Calculated properties

scandium orthovanadate in P2/c by r2SCAN+rVV10 → static dielectric constant ε0 36.1
NaSc(SO4)2 in C2/m by r2SCAN+rVV10 → V/N 12.7 Å3/atom
Nb6Cu4Ga3 in P2_12_12_1 by r2SCAN → calculated band-gap energy 0.00 eV
CsBrF in I4/mmm, gap: HSE06, wavelength: 589, thickness: 500 by r2SCAN with independent particles and HSE06's gap, at 589 nm → optical birefringence at λ = 589 nm (provided ħω is below the direct bandgap) 0.659
SrIn3Ge in I4mm by r2SCAN → volumetric mass density 6.04 g/cc, cohesion energy 2.90 eV/atom, total density of states (TDOS) at EF 0.301 per eV per atom
Sc2PbC in P63/mmc by PBEsol with the coupling to phonons → Sommerfeld constant γ 6.91 mJ/(mol K²)
ScCoP in Pnma by PBEsol → volumetric mass density 5.65 g/cc, total density of states (TDOS) at EF 0.81 per eV per atom
cesium trifluorostannate in Pm-3m by r2SCAN+rVV10 with independent particles and HSE06's gap, at 589 nm → optical birefringence at λ = 589 nm (provided ħω is below the direct bandgap) 0.000, sub-direct-gap refractive index n(589 nm) 2.09
SnSiF6 in P1 by r2SCAN → static dielectric constant ε0 28.3
Zr2S3 in C2/m by r2SCAN, from the optical spectrum → ωp,intra 3.91 eV
MoCoB4 in P-6m2 by a learned potential, quasi-harmonic to first order, on a structure that the potential relaxed and DFT didn't → thermal expansion coefficient along the c axis at 300 K from a machine-learned potential 4.6 ×10⁻⁶ K⁻¹
IrGeAs3 in P2_1 by r2SCAN → volumetric mass density 8.57 g/cc, cohesion energy 4.19 eV/atom
BaGaSiH in P3m1 by r2SCAN+D3 → formation enthalpy -0.55 eV/atom
LaAcO2Te in Cmcm by r2SCAN → CBM effective mass 0.64 m_e
ThTe3 in P21/m by r2SCAN+rVV10 → volumetric mass density 7.15 g/cc, energy relative to the most stable decomposition products -24 meV/atom, cohesion energy 4.61 eV/atom; vs experiment: density = 7.4 g/cm³ (ZrSe3 type, monoclinic, measured density, direct density measurement)
DyScCuAg3 in P4mm by r2SCAN (remark: 4f moments left out) → magnetization M 0.00 μB per atom